Calculated properties

According to optB88-vdW//r²SCAN+rVV10, the reaction Mo(CO)6 → Mo(CO)5* + CO on aminated monoclinic HfO2(001), with 3.8 bridging NH2 and 3.8 bridging OH per nm² (1.06 nm² cell) (remark: r2SCAN+rVV10 missed its lab check on barriers; the slab has a lower form) has a surface reaction barrier starting from the adsorbed state of 1.30 eV and an E<sub>TS</sub> relative to the separated reactants of 0.64 eV.
At the rev-vdW-DF2//r²SCAN+rVV10 level, the reaction Ru(chd)(CO)2* + H2 → RuH(CO)2(chd·H)* on amorphous MoO3 with 4.1 OH per nm² (a model of molybdenum's native oxide), carrying the product of Ru(chd)(CO)3 → Ru(chd)(CO)2* + CO (1.46 nm² cell) (remark: not checked against measurements; one patch of a glass that a learned potential made; the precursor's own reaction is doubtful) shows a reaction energy with the products still adsorbed, referenced to the separated reactants of -0.31 eV.
According to transition-state theory on optB88-vdW//r²SCAN+rVV10, the reaction Hf(MeCp)2Me2 → HfC7H10* + C6H7* + CH3* (in which further bonds part too; Hf(MeCp)2Me2 = dimethylbis(methylcyclopentadienyl)hafnium) on pristine Ru(0001) (1.57 nm² cell, gas at 10 Pa) (remark: r2SCAN+rVV10 missed its lab check on sticking probabilities; a higher saddle may lie on the way; a lower path may exist; other bonds change too; the adsorbed molecule has a nearly broken bond; the saddle may be that of another motion) has a log10 of the net rate per site in s⁻¹ at 150 °C, for this reaction in the absence of competing ones of 4.1, a log10 of the net rate per site in s⁻¹ at 250 °C, for this reaction in the absence of competing ones of 4.1, a log10 of the net rate per site in s⁻¹ at 350 °C, for this reaction in the absence of competing ones of 4.0 and a log10 of the net rate per site in s⁻¹ at 450 °C, for this reaction in the absence of competing ones of 4.0.
At the transition-state theory on HSE06-D3(BJ)//r²SCAN+rVV10 level, the reaction Si-H* + Ru(tmm)(CO)3 → Si-Ru(CO)3(tmm·H)* (Ru(tmm)(CO)3 = tricarbonyl(trimethylenemethane)ruthenium) at a full inhibitor layer of butanethiol (bound by BuSH + NH2* → C4H9S* + NH3; 3.4 per nm²), less one molecule per cell, on (2×1)-reconstructed Si(100) with each dimer capped by one NH<sub>2</sub> and one H (NH<sub>2</sub> groups all on the same side of the row) (1.18 nm² cell, gas at 10 Pa) (remark: not checked against measurements; its electronic state is in doubt; the product can fall back, so it assumes a further step that takes 1 s; with estimated vibrations) shows a log10 of the net rate per site in s⁻¹ at 150 °C, for this reaction in the absence of competing ones of -14.6, a log10 of the net rate per site in s⁻¹ at 250 °C, for this reaction in the absence of competing ones of -12.3 and a log10 of the net rate per site in s⁻¹ at 350 °C, for this reaction in the absence of competing ones of -12.3.
At the transition-state theory on r²SCAN+rVV10 level, the reaction O-H* + MoCl5 → O-MoCl4* + HCl on GaN(0001), with OH on three in four of the top Ga atoms and H2O on the rest (1.05 nm² cell, gas at 10 Pa) (remark: this method missed its lab check on sticking probabilities; a higher saddle may lie on the way; a lower, reacted state exists; other bonds change too; the polar slab has an unscreened field; the slab has a lower form) shows a log10(k<sub>rev</sub>/s⁻¹) at 250 °C of 6.6 and a base-10 logarithm of the reactive sticking coefficient, 250 °C of -0.2.
At the transition-state theory on HSE06-D3(BJ)//r²SCAN+rVV10 level, the reaction Ru(cymene)(chd·H)* + H2 → Ru(chd·H)(H2)* + cymene (with further changes of bonds) on amorphous SiO<sub>2</sub> with 4.1 OH/nm² after O-H* + Ru(cymene)(chd) → O-Ru(cymene)(chd·H)* (1.45 nm² cell, gas at 10 Pa) (remark: not checked against measurements; a lower path may exist; one patch of a glass that a learned potential made; other bonds change too; the precursor's own reaction is doubtful; the saddle covers only part of the step; the slab has a lower form; with estimated vibrations) shows a log10 of the net rate per site in s⁻¹ at 150 °C, for this reaction in the absence of competing ones of -9.6, a log10 of the net rate per site in s⁻¹ at 250 °C, for this reaction in the absence of competing ones of -6.7, a log10 of the net rate per site in s⁻¹ at 350 °C, for this reaction in the absence of competing ones of -4.8 and a log10 of the net rate per site in s⁻¹ at 450 °C, for this reaction in the absence of competing ones of -3.5.
At the transition-state theory on r²SCAN+rVV10 level, the reaction [C3H5O]* + Ru(tmm)(CO)3 → [C3H5O]Ru(tmm)(CO)2* + CO (Ru(tmm)(CO)3 = tricarbonyl(trimethylenemethane)ruthenium) at a full inhibitor layer of acetone (bound by acetone → C3H5O* + ½ H2; 3.4 per nm²), less one molecule per cell, on pristine TiN(100) (1.78 nm² cell, gas at 10 Pa) (remark: not checked against measurements; with estimated vibrations) shows a log10 of the net rate per site in s⁻¹ at 150 °C, for this reaction in the absence of competing ones of -9.5, a log10 of the net rate per site in s⁻¹ at 250 °C, for this reaction in the absence of competing ones of -8.2 and a log10 of the net rate per site in s⁻¹ at 350 °C, for this reaction in the absence of competing ones of -7.3.
At the r²SCAN+rVV10 level, the reaction [C6H5N]H* + AlMe2(OiPr) → [C6H5N]AlMe(OiPr)* + CH4 (AlMe2(OiPr) = isopropoxodimethylaluminium) at a full inhibitor layer of aniline (bound by aniline → C6H6N* + ½ H2; 2.7 per nm²) on pristine W(110) (1.48 nm² cell) (remark: not checked against measurements) shows an E<sub>TS</sub> relative to the separated reactants of -0.07 eV, a surface reaction barrier starting from the adsorbed state of 1.29 eV, a reaction energy with the products still adsorbed, referenced to the separated reactants of -1.45 eV and a reaction energy between isolated reactants and isolated products of -1.25 eV.